The band of the antisymmetric deformation of CH3 bonded to N (mixed with the antisymmetric deformation of CH3 bonded to C; scissor of CH2 bonded to C and N; 5 modes per cell) at the reacting site before the step O-H* + (O)2Hf(NEtMe)2* → (O)3Hf(NEtMe)* + HNEtMe (earlier: Hf(NEtMe)4 binds at O-H and loses NEtMe as HNEtMe, then the grafted group loses NEtMe as HNEtMe to another O-H) on SiO<sub>2</sub> (amorphous, surface OH: 4.1 nm⁻²) (supercell cross-section 1.5 nm²) was studied in DFT (PBEsol) (remark: not checked against measurements; one small patch, and a learned potential made the glass; rough, from few k-points), where its infrared intensity (per cell, summed over both in-plane directions) equals 59 km/mol.